First-principles data

When the removal of one surface atom as AlO(g) on initially bare Al(110), after adsorbing 6.7 O per nm² (0.90 nm² cell) is calculated with rev-vdW-DF2//r2SCAN+rVV10 (remark: not checked against measurements; a rebuilt layer, which a real surface needn't reach; an upper bound), the ΔE_rem (minimum over sites found, any ligands supplied by the surface) is 6.15 eV.
When an In atom (with a share of the trapped electrons; neighbours O at 2.13, 2.19, 2.21 and 2.34 Å; nearest metal Ga at 2.72 Å; 2.93 Å from the defect) at interstitial H (charge -1; as a hydroxyl; nearest metals Zn at 2.4 Å, In at 2.5 Å, In at 2.5 Å, In at 2.6 Å and In at 2.9 Å) in amorphous In-Ga-Zn oxide (In:Ga:Zn = 2:3:1) is calculated with LAK on r2SCAN geometries (remark: such values missed their lab check, which had only other elements; a learned potential made the glass; metals trap two of the electrons, and in HSE06 such forms are almost never as stable as charge +1; includes a lasting rearrangement of the glass), the ¹¹⁵In quadrupolar coupling constant C_Q is 237 MHz and the η_Q is 0.60.
When an ordered monolayer of the carboxylic acid C12H24O2 (R-COOH → RCOO* + ½ H2, R = undecyl) on clean W(110) is calculated with optB88-vdW on rev-vdW-DF2 geometries (remark: not checked against measurements; a small difference, which magnifies errors; at one density or more, a carboxylate has bent over, and binds through its carbon too), the incremental reaction energy per added molecule (3.54 → 4.04 nm⁻², negative if exothermic) is -2.6 eV.
When the gas-phase dissociation InMe(NiPr2) → In(NiPr2) + CH3 is calculated with PBE0-D3(BJ)//ωB97X-D3(BJ) (remark: not checked against measurements), the bond dissociation energy at 0 K is 0.74 eV.
When N on O's site next to W on In's site in InGaZnO4 [P2/m] (with its cations ordered, in its lowest form at each charge) is calculated with HSE06 hybrid DFT (remark: not checked against measurements), the double donor level (2+/1+) above E_v is 2.50 eV, the pressure coefficient of the energy separation from the VBM up to the (+2/+1) level is -26 meV/GPa and the linear pressure coefficient of E_CBM − ε(+2/+1) is 49 meV/GPa.
We ran HSE06 hybrid DFT on a substitutional gold impurity (Au(C)) in cubic diamond (C) and found that its closest gold–carbon distance, charge state -1 is 1.88 Å, its displacement of Au from the lattice site in charge state -1 is 0.10 Å, its closest gold–carbon distance, charge state -2 is 1.90 Å and its displacement of Au from the lattice site in charge state -2 is 0.06 Å.
When arsenic replacing silicon at the intrinsic stacking fault on the (111) plane in Si [Fd-3m] (charge state 0, carrier included as in heavily doped material, relative to the bulk site) is calculated with r2SCAN (VASP) (remark: not checked against measurements; may be wrong, to judge by measurements), the site energy at 0.4 Å from the fault center (hexagonal stacking) is -0.044 eV, the site energy at 2.8 Å from the fault center (hexagonal stacking) is 0.007 eV, the segregation energy in a cubic-stacked layer 3.6 Å from the fault centre is -0.011 eV, the segregation energy in a cubic-stacked layer 5.9 Å from the fault centre is 0.012 eV and the segregation energy in a cubic-stacked layer 9.8 Å from the fault centre is -0.001 eV.
We ran r2SCAN+rVV10 on the band of the Si-O stretch of OH bonded to Si (mixed with the motion of the slab's own bonds; the higher in wavenumber of 2 such; one mode per cell) at the reacting site before the step O-H* + SiH2I2 → O-SiH2I* + HI on amorphous SiO2 with 4.1 OH per nm² (1.5 nm² cell) (remark: one small patch, and a learned potential made the glass) and found that its avg. bond length (stretching bonds) is 1.620 Å, its interatomic force constant along the bond axis, from the Cartesian Hessian is 28.6 eV/Å² and its band composition (share of the assigned motion) is 66 %.
We ran r2SCAN+rVV10 on a shorted FeCAP made of (001)-oriented Pca21 HfO₂ and Cu(111) electrodes (sharp-interface monodomain model, 8 cation planes, fcc Cu strained to the film's in-plane cell, cubic fluorite reference for P) (remark: not checked against measurements; the electrode is strained by up to 5.3%) and found that its zero-field out-of-plane polarisation of the structure at the film centre, referenced to the cubic fluorite phase is 59.0 μC/cm2, its D at the film center is 59.7 μC/cm2 and its mid-film ε_⊥ (vs. bulk clamped to the film's in-plane lattice) is -0.3 %.
We ran ωB97M-V/SMD//B3LYP-D4 on the second transition state in the aqueous cleavage of the Si-N bond of SiF3-NHSiH3 (a cluster model of silicon nitride) by F⁻ (3 further explicit waters, etchant at 1 mol/L, associative path; at this point: Si-O forms) and found that its WBI(Si–N_leaving) is 0.71, its IAO charge on the central Si atom is 1.97 e, its partial charge on the leaving nitrogen from intrinsic atomic orbital analysis is -1.20 e and its Wiberg bond order of the Si–O bond being formed is 0.14.
When a hydrogen interstitial defect neighboring interstitial oxygen (Hᵢ–Oᵢ) in monoclinic HfO₂ (charge -1, C1 symmetry, local vibrational mode: the highest of 3, mainly a stretch of O-H) is calculated with r2SCAN meta-GGA, the Δω_harm (H→D at the defect) is -994.9 cm-1, the H/D wavenumber ratio in the harmonic approximation on deuteration of the defect is 1.375 and the change in harmonic vibrational frequency upon ¹⁸O labeling of the ¹⁶O atom of the defect is -11.5 cm-1.
We ran r2SCAN ΔSCF on HSE06+D3(BJ) geometries on a Hf atom (bonded to 5 O at 1.93 to 2.42 Å and 1 S at 2.92 Å; 1.4 Å into the amorphous HfO2 from the interface) in a stack of non-crystalline HfO₂ on top of a single MoS₂ monolayer (remark: atoms' shifts narrowly missed their lab check; one small model of the interface; the frozen core made Hf's shifts 21% too large in test molecules) and found that its Hf 4f core-electron binding energy shift (ΔCEBE), with the a-HfO₂ interior average set to zero is -0.17 eV.
When CH₃C(CH₂)CH₃* on Si-terminated t-MoSi₂(112) is calculated with rev-vdW-DF2 (remark: this method missed its lab check on binding energies), the ΔG_ads (harmonic approximation, 200 °C, 10 Pa) is 0.18 eV, the ΔG_ads (harmonic approximation, 300 °C, 10 Pa) is 0.46 eV and the ΔG_ads (harmonic approximation, 400 °C, 10 Pa) is 0.74 eV.
We ran HSE06 hybrid DFT on a nitrogen-for-oxygen substitution neighboring a zinc vacancy (N(O)–V(Zn)) in wurtzite OZn [P6₃mc] (charge -2, spin 1/2, about Cs symmetry, nucleus: O with 4 Zn at 1.95 to 2.03 Å, 3.06 Å from the atom with the most spin, mean of 2 alike) and found that its oxygen-17 hyperfine interaction tensor eigenvalue closest to zero is -9.14 MHz, its intermediate-magnitude principal value of the ¹⁷O hyperfine tensor is -9.24 MHz, its largest-magnitude principal value of the ¹⁷O hyperfine tensor is -18.8 MHz and its core-polarisation term of the isotropic ¹⁷O HFCC is 2.31 MHz.
We ran harmonic transition-state theory on r2SCAN+rVV10//rev-vdW-DF2 on the reaction SiH2I2* → SiHI2* + H* on Co/Si-terminated CoSi(100) (remark: the same calculation in rev-vdW-DF2 missed its lab check on barriers; it probably has a faster way to split; an earlier saddle may be higher; the slab's lower magnetic state isn't used) and found that its log10 of the reverse rate constant in s⁻¹ at 300 °C, per site at unit coverages is 4.0 and its log10 of the reactive uptake coefficient per gas-surface collision at T = 300 °C is 0.0.
When AlMe2Cl adsorbed on GaN(10-10), with one OH on each top Ga and one H on each top N (coverage 1.01 × 10¹⁴ cm⁻², molecular state) is calculated with r2SCAN+rVV10, the deformation energy of the surface is 0.46 eV, the adsorbate distortion energy is 0.45 eV, the adsorbate-surface interaction energy E_int at the adsorbed geometry is -2.85 eV and the non-local dispersion part of the adsorption energy is -0.36 eV.
When SiCl₂ adsorbed on Ru/Si-terminated CsCl-type RuSi(110) is calculated with r2SCAN+rVV10//rev-vdW-DF2 (remark: the same calculation in rev-vdW-DF2 missed its lab check on binding energies), the ΔG_ads (harmonic approximation, 200 °C, 10 Pa) is -1.57 eV, the ΔG_ads (harmonic approximation, 300 °C, 10 Pa) is -1.32 eV and the ΔG_ads (harmonic approximation, 400 °C, 10 Pa) is -1.07 eV.
When an isolated neutral V–Ir atom pair (lowest electronic state identified) is calculated with scalar-relativistic r2SCAN, the splitting between the two lowest-energy electron configurations found (R = 1 Å) is 0.70 eV, the splitting between the two lowest-energy electron configurations found (R = 1.1 Å) is 0.17 eV, the splitting between the two lowest-energy electron configurations found (R = 1.3 Å) is 0.33 eV, the splitting between the two lowest-energy electron configurations found (R = 1.4 Å) is 0.54 eV, the splitting between the two lowest-energy electron configurations found (R = 1.5 Å) is 0.19 eV and the splitting between the two lowest-energy electron configurations found (R = 1.6 Å) is 0.22 eV.
We ran PBE0-D3(BJ)//ωB97X-D3(BJ) on Cl⁻ production by DEA to gas-phase InCl₂(PH₃) with InCl(PH₃) as the neutral fragment (remark: not checked against measurements) and found that its thermodynamic threshold energy at 0 K is -1.34 eV.
We ran r2SCAN+rVV10//rev-vdW-DF2 on the elementary step CH₃CO* + * → CH₃C* + O* on Mo(111) (remark: not checked against measurements) and found that its reaction energy relative to isolated adsorbed species, without coadsorbate interactions is -1.42 eV.
When the aqueous cleavage of the Ge-Sn bond of GeH2(OH)-SnH3 (a cluster model of GeSn) by HF (3 further explicit waters, etchant at 1 mol/L, associative path) is calculated with r2SCAN-D4/SMD//B3LYP-D4 (remark: this method missed its lab check), the Gibbs energy change ΔG for forming the prereaction complex from the separated reactants at 25 °C is 13.0 kJ/mol, the Gibbs free energy of the first transition state (Ge-F bond formation and 4 H transfers) relative to the separated reactants at 25 °C is 53.3 kJ/mol, the ΔG of the first intermediate (adduct) vs. separated reactants at 25 °C is 12.6 kJ/mol, the Gibbs free energy of TS2 (Ge–Sn bond cleavage with H transfer) relative to the separated reactants at 25 °C is 95.6 kJ/mol, the Gibbs free energy change at 25 °C from the separated reactants to the second intermediate, with the bond broken and a new group bonded to the central atom is 86.0 kJ/mol and the TS3 free energy referenced to the free reactants (H transfer, 25 °C) is 100.8 kJ/mol.
When the reaction SiMe2(NMe2)2 → C6H17N2Si* + H* (by C-H scission; SiMe2(NMe2)2 = bis(dimethylamino)dimethylsilane) on bare C54-TiSi₂(001) slab (1.57 nm² slab cell, gas phase at 10 Pa) is calculated with transition-state theory on rev-vdW-DF2//r2SCAN+rVV10 (remark: this method missed its lab check on sticking probabilities; the slab has a lower form), the Arrhenius activation energy of the surface reaction starting from the adsorbed state at 250 °C is 0.73 eV, the log k (base 10, k in s⁻¹) for the surface reaction from the adsorbed state at 250 °C is 5.0 and the decadic logarithm of the reaction probability per incident molecule at 250 °C is -3.8.
We ran r2SCAN+rVV10//rev-vdW-DF2 on the reaction Ti(Cp)* + H* → Ti* + CpH* on Al-terminated Al3Ti(110) (remark: this method puts whole depositions too far uphill) and found that its reaction energy relative to isolated adsorbed species, without coadsorbate interactions is 2.37 eV.
We ran HSE06 hybrid DFT on a sulfur-for-oxygen substitution (S(O)) in zircon-type HfO₄Si and found that its closest sulfur–silicon distance, charge state -2 is 2.34 Å and its displacement of S from the lattice site in charge state -2 is 0.27 Å.
When an oxygen-for-carbon substitution (O(C)) in rock-salt CTi is calculated with RPBE (remark: not checked against measurements), the one third of the trace of the isotropic elastic dipole tensor, Tr(P)/3 (positive if the defect expands the lattice) is -0.5 eV.
When Si dangling-bond defect backed by Ge, O and Si, one each, near the interface of HfO₂/SiO₂ on Si₀.₇₅Ge₀.₂₅(001) strained to Si (0.6 Å into the Si0.75Ge0.25 from interface 1, the upper (001) face of Si0.75Ge0.25 against SiO2, total charge +1, reaction: Si-H → bare Si + H in a nearby bond) is calculated with r2SCAN meta-GGA (remark: one path at one site in one model; the same calculation in HSE06 missed its lab check), the energy of the transition state relative to the neutral passivated site alone and a hole at the valence edge of Si0.75Ge0.25 is 2.85 eV and the energy of the final state relative to the neutral passivated site alone and a hole at the valence edge of Si0.75Ge0.25 is 2.08 eV.
We ran PBE0-D3(BJ)//ωB97X-D3(BJ) on the gas-phase ion-pair formation e⁻ + InMe2(OtBu) → InMe(OtBu)⁺ + CH3⁻ + e⁻ (remark: not checked against measurements) and found that its thermodynamic threshold energy at 0 K is 8.87 eV.
We ran r2SCAN+rVV10 on Hf₀.₅Zr₀.₅O₂ + 6.25 at.% Ge (cation basis), orthorhombic Pbca, antipolar (on a (111) polar-phase template at -2% epitaxial strain, in its own energetically favored orientation, one Hf₁₅Zr₁₅Ge₂O₆₄ quasirandom configuration) and found that its Q_Bader(Ge), mean is 2.51 e, its Q_Bader(Hf), mean is 2.73 e, its Q_Bader(Zr), mean is 2.69 e and its Q_Bader(O), mean is -1.35 e.
We ran r2SCAN meta-GGA on an O vacancy holding one H in amorphous Sn-Zn oxide (Sn:Zn = 1:2) (charge +1, with H bonded to Zn at 1.70 Å, Zn at 1.92 Å, Sn at 2.14 Å, and 2.57 Å from the nearest O) (remark: a learned potential made the glass; this method's wavenumbers just missed their lab check) and found that its harmonic ν_max of H is 1317 cm-1 and its Q_B(H) is -0.47 e.
We ran rev-vdW-DF2 on F in place of one Al atom 2.5 Å below the Al/Sc-terminated Al3Sc(111) surface (F relaxes off the site) (remark: this method missed its lab check on pure metals) and found that its ΔE for host + HF(g) → host with F replacing one Al + ½ H₂(g) + Al(s) is 0.63 eV and its segregation energy relative to the equivalent site 4.9 Å below the surface (negative if this site is favored) is -0.23 eV.
When wurtzite AlN doped with 25% La on the cation sites (zero external stress, single Al₃₆La₁₂N₄₈ SQS cell, concerted ferroelectric switching via layered hexagonal geometry) is calculated with HSE06 on r2SCAN+rVV10 geometries (remark: not checked against measurements), the switching barrier E_b is 315.8 meV per formula unit.
When the dissociation of adsorbed CH₃CH into adsorbed CH₂CH and H on the Al/Co-terminated CoAl(110) surface is calculated with harmonic transition-state theory on optB88-vdW//rev-vdW-DF2 (remark: the same calculation in rev-vdW-DF2 missed its lab check on barriers), the log10 of the forward rate constant in s⁻¹ at 200 °C is 8.5, the log10 of the forward rate constant in s⁻¹ at 300 °C is 9.1, the log10 of the forward rate constant in s⁻¹ at 400 °C is 9.5 and the log10 of the reverse rate constant in s⁻¹ at 300 °C, per site at unit coverages is 5.4.